Au3Zn (Pm-3m, #221) by DFT (r2SCAN) → bulk modulus B0 146 GPa
Ba7O32SrW8 (I-4, #82), (001)-oriented surface by DFT (r2SCAN) → surface energy γ 0.44 J/m^2
Nb3S6V (P6322, #182) by DFT (r2SCAN) → bulk modulus B0 98 GPa
C3Hf2Mo2 (C2/m, #12), (31-1)-oriented surface by RPA, on RPBE's structures → adsorption energy of CO in the random phase approximation -1.13 eV